Computed values

rev-vdW-DF2 predicts that NiAgCu2 [I4/mmm] has an electronic density of states near the Fermi level (within about 0.4 eV) of 0.630 states/eV per atom. rev-vdW-DF2 gives arsenic incorporated on the palladium sublattice in Pd3In7 [Im-3m] (1/12 substitution) (remark: doubtful: it includes the strain energy of another functional's geometry) a substitution energy E_sub of 1.87 eV. r²SCAN predicts that CaScPt2Ga2 [P-3m1] has an atomic volume of 19.3 Å^3/atom. r²SCAN gives a (10-10)-oriented Fe2Co2PtNi surface [P-3m1] (7.0 Å slab) (remark: doubtful: the cells may differ in a second way, such as a distortion that only some of them made, so their differences needn't come from the stated change) a net spin moment of 1.76 Bohr magnetons per atom. HSE06 gives RuTeSe [P2/m] a calculated energy band gap of 0.50 eV. GW (G₀W₀@r²SCAN) predicts that a two-dimensional (2D) nanosheet of TeSe2 [C2/m] (3 monolayers) has a calculated energy band gap of 1.33 eV. HSE06 predicts that La2Ir3PdAl4 [P-4m2] has an electronic density of states near the Fermi level (within about 0.4 eV) of 0.501 states/eV per atom. PBEsol predicts that a (110)-oriented W2Rh3Zn surface [P4/mmm] (3.9 Å slab) has a specific surface energy of 2.90 J/m^2.